DFT results

[r2SCAN+rVV10] amorphous organosilicate dielectric (SiCOH) containing one -CH3 group per silicon atom (simulated as Si22C22O33H66), reaction Si-CH3 + H2 → Si-H + CH4 of one molecule with one Si-CH3 bond, at a typical Si–C linkage of 1.84 Å, target Si bonded to 3 O and 1 C, leaving C to 3 H and 1 Si, with Si–C–X angles of 111°, 111° and 111° (remark: not checked against measurements; the glass is a bond-switching model): energy of the molecule beside the bond before it reacts (relative to the free gas and the empty glass) = -0.10 eV
[r2SCAN+rVV10] amorphous Si44N62H26 (a model of SiN:H at 20 at.% H concentration), reaction Si-H + H2O → Si-OH + H2 of one molecule with one Si-H bond, at one 1.48 Å Si–H bond selected for a low product energy, attacked Si coordinated by 1 H and 3 N, leaving H by 1 Si (remark: not checked against measurements; the glass is a bond-switching model): energy of the molecule beside the bond before it reacts (relative to the free gas and the empty glass) = -0.70 eV
[rev-vdW-DF2 on r2SCAN+rVV10 geometries] vitreous SrTiO3, reaction Ti-O + H2O → Ti-OH + H-O of one molecule with one Ti-O bond, one site chosen for a low-lying TS, bond length 1.8 Å, attacked Ti neighbors: 5 O, leaving O neighbors: 1 Ti + 3 Sr, angles to the bond: 100°, 100°, 106° (remark: not checked against measurements; a learned potential made the glass; other bonds change too; the search is unsure in glasses with a metal): energy of the molecule beside the bond before it reacts (relative to the free gas and the empty glass) = -0.70 eV
[PBE0-D3(BJ) on r2SCAN+rVV10 geometries] amorphous Si36F8O68 representing fluorosilicate glass (SiOF) with 7 at.% F, reaction Si-F + H2 → Si-H + HF of one molecule with one Si-F bond, for a single 1.58 Å bond judged typical, the attacked silicon binding fluorine at 1.58 Å and three oxygen atoms at 1.61, 1.61 and 1.61 Å, the leaving fluorine binding 1 Si (remark: not checked against measurements; the glass is a bond-switching model): energy of the molecule beside the bond before it reacts (relative to the free gas and the empty glass) = -0.13 eV
[r2SCAN on r2SCAN+rVV10 geometries] hydrogenated amorphous silicon-carbon alloy (a-SiC:H) with 42 at.% H (model composition Si40C44H60), reaction Si-H + H2O → Si-OH + H2 of one molecule with one Si-H bond, for a single 1.48 Å bond judged typical, the attacked silicon binding hydrogen at 1.48 Å and three carbon atoms at 1.85, 1.87 and 1.89 Å, the leaving hydrogen binding 1 Si (remark: not checked against measurements; the glass is a bond-switching model): energy of the molecule beside the bond before it reacts (relative to the free gas and the empty glass) = -0.14 eV
[rev-vdW-DF2 on r2SCAN+rVV10 geometries] Si-rich a-SiN:H with 13 at.% H (Si52N56H16 model), reaction Si-N + HF → Si-F + H-N of one molecule with one Si-N bond, at one 1.79 Å bond picked for a low product, with the attacked Si bonded to 3 N and 1 Si, and the leaving N to 3 Si at angles of 111° and 128° to the bond (remark: not checked against measurements; the glass is a bond-switching model): energy of the molecule beside the bond before it reacts (relative to the free gas and the empty glass) = -0.21 eV
[r2SCAN+rVV10] non-crystalline SiBCN with 8 atom % H (represented by Si28B24N54C8H10), reaction B-C + NH3 → B-NH2 + H-C of one molecule with one B-C bond, for a single B–C bond of 1.55 Å chosen as representative, the attacked B having 2 N and 1 C nearest neighbours and the leaving C having 2 B and 2 Si, at 99°, 111° and 118° to the bond (remark: not checked against measurements; the glass is a bond-switching model; other bonds change too; this glass's gap and easiest reactions may be those of defects): energy of the molecule beside the bond before it reacts (relative to the free gas and the empty glass) = -1.31 eV
[rev-vdW-DF2 on r2SCAN+rVV10 geometries] a-SiCN:H with 39 at.% H (modeled as Si36N22C28H54), reaction Si-N + HF → Si-F + H-N of one molecule with one Si-N bond, single site picked for low TS energy, d(Si–N) = 1.76 Å, attacked Si coordination 1 H + 1 N + 2 C, leaving N coordination 3 Si, ∠Si–N–Si = 106° and 117° from that bond (remark: not checked against measurements; the glass is a bond-switching model): energy of the molecule beside the bond before it reacts (relative to the free gas and the empty glass) = -0.43 eV